{"formula": "YAsTe", "sg": "Pnma", "xc": "the study of doping limits (r²SCAN+rVV10, against HSE06's band edges)", "n-type Fermi-level pinning position below the conduction band edge [eV]": -0.40, "p-type Fermi level limit above Ev [eV]": -0.60, "lower of the n-type and p-type doping limits [eV]": -0.60}
{"formula": "Na2ZnSiSe3S", "sg": "P-4m2", "xc": "r²SCAN+rVV10", "D_calc [g cm⁻³]": 3.95, "energy above the convex hull of competing phases [meV per atom]": 38, "cohesive energy of the solid [eV atom⁻¹]": 3.46}
{"formula": "Mn₃(SeO₃)₄", "sg": "P1̄, no. 2", "xc": "r²SCAN+U+rVV10", "calculated band gap [eV]": 0.7}
{"formula": "Cs₂BiF₇", "sg": "Fmm2, no. 42", "xc": "r²SCAN+rVV10", "total magnetic moment per atom [μ_B/atom]": 0.0}
{"formula": "Li₃TaTe₄(310) surface", "sg": "P4̄3m, no. 215", "xc": "r²SCAN+rVV10", "remark": "may be polar", "E_surf [J m⁻²]": 0.3}
{"formula": "Y5TaWO12", "sg": "P-1", "case": "(-121) surface", "xc": "r2SCAN meta-GGA", "E_surf [J m⁻²]": 1.2}
{"formula": "La₈PtUTa₆O₃₂", "sg": "P1, no. 1", "xc": "r²SCANh", "cell volume per atom [Å³/atom]": 14}
{"formula": "TiMo(310) surface", "sg": "Pm3̄m, no. 221", "xc": "r2SCAN meta-GGA", "WF [eV]": 3.7}
{"formula": "Ta₇N₉(011) surface", "sg": "Immm, no. 71", "xc": "r2SCAN meta-GGA", "E_surf [J m⁻²]": 1.6}
{"formula": "LuY₉Co₈Al₆", "sg": "Pm, no. 6", "xc": "r2SCAN meta-GGA", "total magnetic moment per atom [μ_B/atom]": 0.0}
{"formula": "Pd₂Sc₂Se₃", "sg": "R3̄m, no. 166", "xc": "r2SCAN meta-GGA", "ΔEf [eV atom⁻¹]": -1.2}
{"formula": "perovskite BaHfS₃", "case": "neutral S vacancy (V(S)), sulfur chemical potential at its upper limit", "xc": "r2SCAN meta-GGA", "formation enthalpy [eV]": 3.5}
{"formula": "Ti₂Cr₂ZnSi₇", "sg": "C2/c, no. 15", "xc": "r2SCAN meta-GGA", "largest site-resolved magnetic moment [Bohr magnetons]": 1.39, "magnetisation μ0M [T]": 0.00, "spin polarization ratio at the Fermi energy (absolute value) [%]": 0.00, "energy by which FM order is favored over the best competing order [meV per magnetic atom]": -10}
{"formula": "Pt10As3Te17", "sg": "P-1", "xc": "r2SCAN meta-GGA", "energy above the convex hull of competing phases [meV per atom]": 48}
{"formula": "Nb₃MoN₅", "sg": "Cm, no. 8", "xc": "r2SCAN meta-GGA", "total magnetic moment per atom [μ_B/atom]": 0.0}
{"formula": "Th₂CBi₂", "sg": "R3̄m, no. 166", "xc": "r²SCAN+rVV10", "D_calc [g cm⁻³]": 10.61, "energy above the convex hull of competing phases [meV per atom]": 359, "cohesive energy of the solid [eV atom⁻¹]": 5.41, "N(EF) [per eV per atom]": 0.50}